BeGeAsP(110) surface in I212121, top layer As, then BeGe, from the bulk band edges by DFT-HSE06 → valence band maximum below the vacuum level 5.5 eV
triclinic WO3(100) surface in P-1, top layer half a plane of O, then O and W, from the bulk band edges by DFT-HSE06 → valence band maximum below the vacuum level 8.9 eV